When interstitial H near the orthorhombic HfO$_{2}$(100)/amorphous SiO$_{2}$ interface (4.0 Å into the orthorhombic HfO2 from interface 2, bonded to 1 O at charge +1, bonded to 3 Hf at charge -2) is calculated with HSE (remark: one site in one model; a metastable level; the H stays a proton, with its electrons on the stack's own atoms; this method missed its lab check), the transition level above valence band of orthorhombic HfO2 (+1/0) is 5.22 eV, the transition level below conduction band of orthorhombic HfO2 (+1/0) is 0.81 eV, the transition level above valence band of amorphous SiO2 (+1/0) is 5.62 eV, the transition level below conduction band of amorphous SiO2 (+1/0) is 1.85 eV, the transition level above valence band of orthorhombic HfO2 (0/-1) is 2.35 eV and the transition level below conduction band of orthorhombic HfO2 (0/-1) is 3.69 eV.